First-principles data

Task: estimate the RPBE on rescaled r²SCAN geometries result for a free-standing 0.61 nm diameter [10-10] nanowire of Ni2Al3 [P-3m1] (15 atoms per repeat, as Al9Ni6).
Answer: N(E$_{F}$) 0.272 states/(eV atom)

Task: estimate the DFT (PBEsol) result for Pd randomly substituted for Ni in nickel silicide NiSi [#62] (concentration 24% on the nickel sublattice, 12.0 per 100 sites overall).
Answer: N(E$_{F}$) 0.28 states/(eV atom)

Q: What does DFT (PBEsol) give for Sb randomly substituted for Rh in Rh [#225] (c = 12.0/100 per lattice site)?
A: The N(E$_{F}$) is 1.2 states/(eV atom).

Task: estimate the DFT (PBEsol) result for randomly placed Nb atoms on Ru sites in Ru [P63/mmc] (3.1 per 100 lattice sites).
Answer: N(E$_{F}$) 0.81 states/(eV atom)

Q: What does r2SCAN meta-GGA give for a freestanding 0.51-nm-thick (10$\bar{1}$0)-oriented thin film of Ti [#194] (4-atomic-layer slab, Ti-terminated on both sides with an unrelaxed first interlayer spacing of 0.85 Å) (remark: a lower magnetic state may have been missed; magnetic here, unlike the bulk, perhaps spuriously; functionals differ widely on its moments)?
A: The N(E$_{F}$) is 1.44 states/(eV atom).

Task: estimate the PBEsol on rescaled r²SCAN geometries result for a free-standing 0.74 nm thick (100) film of Ni2Si [Pnma] (18 atomic layers, both faces Ni-terminated and cut 0.63 Å above the next Ni layer).
Answer: N(E$_{F}$) 0.620 states/(eV atom)

Task: estimate the r²SCAN on PBEsol geometries result for Al randomly substituted for Si in cobalt silicide CoSi$_{2}$ [#225] (concentration 4% on the silicon sublattice, 2.9 per 100 sites overall).
Answer: N(E$_{F}$) 0.35 states/(eV atom)

Q: What does r2SCAN meta-GGA give for a freestanding 0.61-nm-thick (110)-oriented thin film of Mo$_{3}$Al intermetallic [#223] (7-atomic-layer slab, Mo-terminated on both sides, unrelaxed spacing of 0.87 Å to the subsurface Al layer) (remark: magnetic here, unlike the bulk, perhaps spuriously; functionals differ widely on its moments)?
A: The N(E$_{F}$) is 0.556 states/(eV atom).

Task: estimate the r²SCAN on PBEsol geometries result for amorphous Ru45W30N25 (melt-quenched) (remark: a learned potential made the glass).
Answer: electronic density of states at the Fermi energy 0.60 states/(eV atom)

Q: What does PBEsol on rescaled r²SCAN geometries give for a freestanding 1.19-nm-thick (101)-oriented thin film of molybdenum silicide MoSi$_{2}$ [#139] (atomic layers: 12, termination: Si on Mo (both surfaces), as-cut outer layer spacing: 0.99 Å, adsorbate: N (ordered, top surface), coverage: 7.4 atoms/nm²) (remark: partly reconstructed from the ideal cut)?
A: The N(E$_{F}$) per atom of the conductor is 0.457 states/(eV atom).

Q: What does LDA on PBEsol geometries give for Ta randomly substituted for Zr in zirconium nitride ZrN [#225] (concentration 24% on the zirconium sublattice, 12.0 per 100 sites overall)?
A: The N(E$_{F}$) is 0.35 states/(eV atom).

Task: estimate the r²SCAN on PBEsol geometries result for Ge randomly substituted for Al in CuAl$_{2}$ intermetallic [#140] (concentration 4% on the aluminum sublattice, 2.9 per 100 sites overall).
Answer: N(E$_{F}$) 0.31 states/(eV atom)

Task: estimate the RPBE on rescaled r²SCAN geometries result for a freestanding 3.14-nm-thick (001)-oriented thin film of iridium silicide IrSi [#62] (40-atomic-layer slab, Si-terminated on both sides, unrelaxed spacing of 0.89 Å to the subsurface Ir layer).
Answer: N(E$_{F}$) 0.405 states/(eV atom)

Q: What does DFT (PBEsol) give for W randomly substituted for Al in Al [#225] (c = 12.0/100 per lattice site)?
A: The N(E$_{F}$) is 0.43 states/(eV atom).

Task: estimate the DFT (PBEsol) result for randomly placed Zn atoms on Mo sites in Mo [Im-3m] (3.0 per 100 lattice sites).
Answer: N(E$_{F}$) 0.56 states/(eV atom)

Task: estimate the PBEsol + non-self-consistent spin-orbit coupling on rescaled r²SCAN geometries result for a freestanding 1.24-nm-thick (100)-oriented thin film of Nb$_{3}$Al intermetallic [#223] (9-layer slab, Al/Nb-terminated on both sides) (remark: functionals differ widely on its moments).
Answer: N(E$_{F}$) 1.33 states/(eV atom)